First-principles data

Crystal; System; Theory; Remark; C_Q(⁷¹Ga) [MHz]; Quadrupole asymmetry parameter η
amorphous InGaZnO4 with a low mass density of 5.24 g cm⁻³; "Ga atom (bonded to 4 O; 3.09 Å from the defect) at interstitial H (charge -1; as H on metal; nearest metals Ga at 1.5 Å, Ga at 2.8 Å, Zn at 3.0 Å, Ga at 3.1 Å and Zn at 3.7 Å)"; r²SCAN; "such values missed their lab check; a learned potential made the glass; usually not the lowest form at this charge"; -13.9; 0.83